Task: estimate the WC result for the Al4CdSSb4(11-20) surface (space group R3m) (4.3 Å film).
Answer: calculated VBM–CBM gap 1.70 eV

Task: estimate the BEEF-vdW result for a (111) slab of La2NiGa6 intermetallic (space group Fm-3m) (10.2 Å film) (remark: doubtful: it includes the strain energy of another functional's geometry).
Answer: E_surf 1.11 J/m²

Q: What does rev-vdW-DF2 give for a substitutional Bi impurity at the Se site in Ag2BaGeSe4 (space group I222) (1 in 16)?
A: The calculated E_LUMO − E_HOMO is 0.000 eV.

Q: What does DFT-r2SCAN give for a neutral Hg-on-Se antisite defect in ordered Hg0.5Zn0.5Se (space group P-4m2) (32-atom cell, from the pure elements)?
A: The formation enthalpy is 2.30 eV.

Q: What does DFT-HSE06 give for a neutral Zn-site vacancy (site 2 of 4) in YPd4Zn8 intermetallic (space group C2/m) (26-atom cell)?
A: The density of states within about 0.4 eV of the Fermi energy is 0.366 states/eV per atom.

Task: estimate the DFT-r2SCAN result for Co12CuPd3 intermetallic (space group P-6m2).
Answer: total magnetic moment per atom 1.41 μ_B/atom

Q: What does DFT-r2SCAN give for a substitutional Al impurity at the Si site in ScSi (scandium silicide) (space group Pnma) (1 in 16)?
A: The cell length a is 7.413 Å, the cell length b is 3.684 Å, the c lattice constant is 5.357 Å, the mean distance between the dopant and its 2 nearest neighbours is 2.456 Å and the volume change per atom is 0.998 %.

Task: estimate the vdW-DF-C09 result for a substitutional Ta impurity at the La site in pyrochlore La2O7Sn2 (1 in 8) (remark: doubtful: the moment doesn't fit the electron count, so bands are partly filled on this k-mesh).
Answer: total spin moment per cell 1.669 μ_B and maximum local spin moment 0.674 μ_B

Task: estimate the DFT-r2SCAN result for a neutral Ga-on-P antisite in GaAlNP (space group Pmn21) (32-atom cell).
Answer: calculated widest DOS gap near the Fermi level EF 0.413 eV and calculated E_LUMO − E_HOMO 0.413 eV

Q: What does DFT-PBEsol give for a (110) slab of FeCo2Pt5Ni2 intermetallic (space group P2/m) (6.9 Å film)?
A: The E_surf is 2.45 J/m².

Q: What does DFT (LDA) give for Cu3Sn intermetallic (space group P63/mmc)?
A: The density of states within about 0.4 eV of the Fermi energy is 0.260 states/eV per atom.

Task: estimate the DFT-PBEsol result for Ti substituting for Hf in Hf2TaPt9 (space group P4/mmm) (1 in 4).
Answer: substitution energy 0.72 eV

Q: What does DFT-r2SCAN give for a neutral Al-site vacancy (next to 5 Al, 1 Cu and 4 Pt) in Pt2CuAl3 intermetallic (space group P-4m2) (24-atom cell)?
A: The density of states within about 0.4 eV of the Fermi energy is 0.371 states/eV per atom.

Q: What does DFT-r2SCAN give for AgGaSTe (space group Cc)?
A: The formation enthalpy is -0.47 eV/atom.

Task: estimate the DFT-r2SCAN result for Zr3NbAl2C2 (zirconium niobium aluminum carbide) (space group P3m1).
Answer: density of states within about 0.2 eV of the Fermi energy 0.365 states/eV per atom

Task: estimate the TM result for mitrofanovite Pt3Te4.
Answer: density of states within about 0.4 eV of the Fermi energy 0.338 states/eV per atom